We ran r2SCAN meta-GGA on a neutral missing carbon atom (VC) (site 3 of 3) in Ti2Hf3C3N2 (R3m) (40-atom cell, from the pure elements) and found that its E_form is 1.9 eV.
When a neutral missing gold atom (VAu) (site 3 of 3) in Sr2Au4ZnGe3 (P-4m2) (30-atom cell) is calculated with r²SCAN+SOC, the electronic density of states near the Fermi level (within about 0.4 eV) is 0.380 states/eV per atom.
We ran GGA-PBEsol on ordered W0.5Mo0.5Pd2 (P4/mmm) and found that its electronic density of states near the Fermi level (within about 0.4 eV) is 0.739 states/eV per atom.
We ran PET-MAD-S 1.6 (machine-learned potential) on FrK2NbO4 (I-42m) and found that its shear modulus (VRH average) is 9.29 GPa, its modulus of elasticity (Hill average) is 25.59 GPa, its stiffness matrix element C11 is 70.20 GPa, its stiffness matrix element C12 is 22.07 GPa, its stiffness matrix element C13 is 25.84 GPa and its stiffness matrix element C33 is 37.68 GPa.
We ran r2SCAN meta-GGA on CdMgZn4O6 (Cm) and found that its conduction-band effective mass is 0.21 m_e.
We ran r2SCAN meta-GGA on a Mg4CuGa(001) slab (C2/c) (4.8 Å film) and found that its average nearest-neighbour interatomic distance is 2.597 Å, its extent of the slab's atomic coordinates along the surface normal is 3.897 Å and its shortest interatomic contact is 2.414 Å.
We ran HSE12 on the (010) surface of In5As2Sb3 (Cm) (6.7 Å film) and found that its calculated minimum vertical band gap is 1.334 eV. Experimentally, bulk InAs0.4Sb0.6 (alloy, F-43m) has an optical gap of 0.1 eV (298 K, approximate composition of gap minimum; may be raised by Moss-Burstein shift, optical absorption).
When a V3Ru(001) slab (Cmcm) (8.4 Å film) is calculated with r²SCAN+SOC, the γ_surf is 3.1 J/m².
When Na2H2Ni3P2O10 (P-1) is calculated with HISS, the calculated largest energy gap near the Fermi level is 6.212 eV, the calculated HOMO-LUMO gap is 6.212 eV and the largest on-site spin moment is 1.766 μ_B.
We ran optB88-vdW on neutral antisite yttrium on the palladium sublattice (YPd) (4-fold site) in YPd6Ga4 (P-6m2) (33-atom cell) and found that its electronic density of states near the Fermi level (within about 0.4 eV) is 0.409 states/eV per atom.
We ran GAM on CaCuO2 (Cmmm) and found that its cell volume per atom is 13 Å³ per atom.
When Sr2RhGa (R3m) is calculated with r²SCAN+D3(BJ), the formation energy per atom is -0.5 eV per atom.